Computed values

LC-ωPBE-D3(BJ)/SMD//B3LYP-D4 predicts that Si-N bond cleavage in Si(NH₂)₃-N(SiH₃)₂ (silicon nitride cluster model) by H₂O₂ in water, O-O bond of H₂O₂ retained (3 further explicit waters, etchant at 1 mol/L, associative path) (remark: this method missed its lab check; the change with temperature is unreliable; probably overstates the barrier, as another protonated group would leave first; rough, as its top isn't a saddle; ωB97M-V's Si-N barriers are far below those from measured etch rates) has a log10 of the reaction rate per bond in 1/s from the Eyring equation at 80 °C with 1 M etchant of 0.4.
RPBE on r²SCAN+rVV10 geometries gives single Zn atom on freestanding 1T-PtS₂ monolayer with one S vacancy in the top S layer (remark: not checked against measurements; assumes that the spin changes freely) a permeation barrier through the sheet from the upper side, relative to the adsorption site where the atom lands of 1.82 eV and an energy barrier for penetration through the sheet from below, measured from the landing site of 1.73 eV.
ωB97X-D3(BJ) predicts that the reactant-side complex (gas-phase protolysis, NiCl₂ + PH₃ → Ni(PH₂)Cl + HCl) (triplet) has a distance between the Ni and Cl atoms whose bond is broken in the reaction of 2.13 Å, a Mayer bond order of the Ni–Cl bond broken in the reaction of 0.97, a distance between the H and P atoms whose bond is broken in the reaction of 1.41 Å, a Mayer bond order of the H–P bond broken in the reaction of 0.96, a Ni–P distance (bond formed in the reaction) of 2.32 Å and a Mayer bond order of the Ni–P bond formed in the reaction of 0.66.
rev-vdW-DF2 gives Fe on Te's site in free-standing monolayer 2H-MoTe2 (remark: such values missed their lab check) a (0/+1) level relative to the valence band maximum of 0.30 eV, a (0/+1) level's depth below the conduction band minimum of 0.80 eV, a (+1/0) charge transition level relative to the vacuum level of -4.78 eV, a (-1/0) level relative to the valence band maximum of 1.00 eV, a (-1/0) level's depth below the conduction band minimum of 0.11 eV and a (0/-1) charge transition level relative to the vacuum level of -4.08 eV.
PBEsol gives the band of the O-H stretch of weakly hydrogen-bonded OH bonded to Si (the lower in wavenumber of 2 such; 2 modes per cell) at the reacting site before the step O-SiMe3* + Sn(NMe2)4 → O-Sn(NMe2)3* + SiMe3(NMe2) (earlier: SiMe3(NMe2) binds at O-H and loses NMe2 as HNMe2) on SiO₂(101) (α-cristobalite, 4.9 single silanols/nm²) (1.6 nm² cell) an average bond length for the stretching mode of 0.984 Å.
r²SCAN predicts that Au on Ga's site in Ga7AlAs8 (space group F-43m) (an ordered alloy, on the 4a site with 4 As neighbours at a mean 2.46 Å) (remark: this charge state isn't settled) has a d_NN(Au–As) at q = 0 of 2.48 Å and an Au displacement from the ideal lattice site, charge state 0 of 0.06 Å.
r²SCAN with HSE06 band edges predicts that Re on Ti's site in rutile TiO2 (space group P42/mnm) (remark: a further charge may be stable) has a highest thermodynamically stable charge state of 3 e.
r²SCAN predicts that an O atom (bonded to 3 In and 1 Zn; 3.40 Å from the defect) at interstitial H (charge -1; as H on metal; nearest metals Zn at 2.0 Å, In at 2.0 Å, Zn at 2.0 Å, Zn at 2.3 Å and Zn at 3.1 Å) in amorphous oxide of In and Zn in the atomic ratio 2:1 (remark: such values missed their lab check; a learned potential made the glass; it may ionize in a larger cell; usually not the lowest form at this charge) has a ¹⁷O quadrupole coupling C_Q (eQV_zz/h) of 3.66 MHz and an electric field gradient asymmetry parameter of 0.21.
TASK on r²SCAN geometries gives GaSb (F-43m) with Ge on 3.12% of the Ga sites (5.5×10²⁰ cm⁻³) (periodic array of neutral dopants, at the undoped r2SCAN+rVV10 lattice, no spin-orbit coupling) (remark: not checked against measurements; the sampled k-points may miss some valleys) an E_F relative to the CB edge (undoped host, equal number of excess electrons, jellium countercharge) of 0.540 eV.
LAK on r²SCAN geometries predicts that an In atom (bonded to 6 O; to 5 O without the defect; 2.73 Å from the defect) at an O vacancy (charge +2; the missing O was bonded to 3 In and 1 Zn; nearest metals In at 2.2 Å, In at 2.3 Å, Zn at 2.7 Å, In at 2.7 Å and In at 3.4 Å) in amorphous oxide of In and Zn in the atomic ratio 5:1 (remark: such values missed their lab check, which had only other elements; a learned potential made the glass) has a quadrupole coupling constant C_Q of ¹¹⁵In of 272 MHz.
G0W0@ωB97X-D3(BJ)//ωB97X-D3(BJ) predicts that gaseous Al(allyl)2 (name: bis(allyl)aluminium) (remark: not checked against measurements) has an ionisation energy of occupied level 1, counted from the highest, degenerate levels grouped of 6.9 eV, an ionisation energy of occupied level 2, counted from the highest, degenerate levels grouped of 8.8 eV, an ionisation energy of occupied level 3, counted from the highest, degenerate levels grouped of 9.2 eV, an ionisation energy of occupied level 4, counted from the highest, degenerate levels grouped of 11.0 eV, an ionisation energy of occupied level 5, counted from the highest, degenerate levels grouped of 11.3 eV and an ionisation energy of occupied level 6, counted from the highest, degenerate levels grouped of 12.4 eV.
rev-vdW-DF2 gives a single Ga adatom on Si(111), with one Cl on each top Si atom (remark: the same calculation in r2SCAN+rVV10 missed its lab check on barriers) a surface migration energy by the hopping mechanism, easiest direction of 0.136 eV.